Formula & Symmetry & System & Theory & Remark & net magnetic moment of the simulation cell (spin only) [μB] & Maximum local spin moment [μB] \\
\hline
InAlPAs & P3m1 & neutral indium-on-phosphorus antisite (next to 4 In), 36-atom cell & DFT-PBEsol & doubtful: the moment doesn't fit the electron count, so bands are partly filled on this k-mesh & 0.667 & 0.091 \\
AlN & F-43m & Ge substituting for N, 1 in 16 & PBE+D3(BJ) & - & 1 & 0.512 \\
LaYTa₂O₈ & P2 & chlorine dopant on an oxygen site (site 1 of 4), 12.5% Cl & MS2 & - & 1 & 0.627 \\
Ga₈Se₇S & P3m1 & arsenic dopant on a selenium site (site 4 of 7), 14.3% As & r²SCAN+rVV10 & doubtful & 0.102 & 0.024 \\
HfVO₄ & P2₁ & neutral lithium interstitial, 24-atom cell & DFT (r2SCAN) & - & 5 & 1.148 \\
Ta₂O₅ & Pbam & tungsten dopant on a tantalum site, 1 in 8 & hybrid DFT (HSE06) & doubtful & 0.500 & 0.295 \\
Mg₂SnSiO₆ & R3 & neutral magnesium-on-tin antisite, 40-atom cell & DFT (LDA) & - & 2 & 0.229 \\
GeSiO₄ & Cmmm & bismuth dopant on a germanium site, 1 in 4 & SCAN & doubtful & 0.500 & 0.145 \\